First-principles data

clean (-111)-oriented monoclinic HfO2 surface, surface Hf atom (bonded to 6 O, and to O of the adsorbate; 1.3 Å below the adsorbate-free surface's top heavy atom) beside the adsorbed product of the step MoO2Cl2 → MoO2Cl* + Cl*, θ = 0.76 nm⁻²
functional: HSE06 ΔSCF on r2SCAN+rVV10 geometries
remark: its lab check passed, but had no case like this; its calibration, in a metal, may not carry over; the product may have lower forms; less sure for a transition metal in a compound
core-level Hf 4f7/2 binding energy (from the vacuum level of the adsorbate-free surface, calibrated to one measured line): 21.79 eV